DFT results

## Zr2Co2Ga3Al7 (Cmm2), (001) surface
r2SCAN meta-GGA results
hydrogen adsorption energy calculated with the r²SCAN functional: -0.09 eV
nitrogen adsorption energy calculated with the r²SCAN functional: -1.80 eV
r2SCAN-calculated ΔΔE_ads(H − N): 1.71 eV

## Bi₄Pb₃Pd₃ (I4/m), slab: large
r2SCAN meta-GGA results
remark: +0.23 eV on another face
hydrogen adsorption energy calculated with the r²SCAN functional: -0.09 eV

## AlZnCu₄ (P4/nmm), (113) slab
r2SCAN meta-GGA results
hydrogen adsorption energy calculated with the r²SCAN functional: -0.35 eV
ΔE_ads(CH₃) at the r²SCAN level: 0.89 eV
difference in adsorption energy (H minus CH₃) at the r2SCAN level: -1.24 eV

## Pd₂Zr₂Hf (P4/nmm), (001) slab, slab: large
r2SCAN meta-GGA results
hydrogen adsorption energy calculated with the r²SCAN functional: -0.27 eV

## GaNi₆Ge₂Sb (Pmc2₁), (010) slab, slab: large
r2SCAN meta-GGA results
hydrogen adsorption energy calculated with the r²SCAN functional: -0.62 eV
chlorine adsorption energy calculated with the r²SCAN functional: -0.97 eV
r2SCAN-calculated ΔΔE_ads(H − Cl): 0.35 eV

## Ti4ON3 (R-3m), (01-18) surface, slab: large
r2SCAN meta-GGA results
hydrogen adsorption energy calculated with the r²SCAN functional: -0.43 eV

## NbHf₅C₆ (C2/m), (131) slab, slab: large
r2SCAN meta-GGA results
hydrogen adsorption energy calculated with the r²SCAN functional: -0.35 eV

## TaHf₃C₄ (Pm3̄m), (100) slab
r2SCAN meta-GGA results
hydrogen adsorption energy calculated with the r²SCAN functional: -0.23 eV
ΔE_ads(NH₂) at the r²SCAN level: 0.06 eV
difference in adsorption energy (H minus NH₂) at the r2SCAN level: -0.29 eV

## GaPtMo₄N₂ (P2/m), (001) slab
r2SCAN meta-GGA results
hydrogen adsorption energy calculated with the r²SCAN functional: -0.19 eV

## NiCoB₂ (Amm2), (111) slab, slab: large
r2SCAN meta-GGA results
hydrogen adsorption energy calculated with the r²SCAN functional: -0.45 eV
chlorine adsorption energy calculated with the r²SCAN functional: -0.93 eV
r2SCAN-calculated ΔΔE_ads(H − Cl): 0.48 eV

## BiNb₄Ta (Pmmn), (001) slab, slab: large
r2SCAN meta-GGA results
hydrogen adsorption energy calculated with the r²SCAN functional: -0.65 eV
chlorine adsorption energy calculated with the r²SCAN functional: -1.60 eV
r2SCAN-calculated ΔΔE_ads(H − Cl): 0.95 eV

## Zr₃Sc₂C₃O₃ (P2₁/m), (001) slab, slab: large
r2SCAN meta-GGA results
hydrogen adsorption energy calculated with the r²SCAN functional: -0.20 eV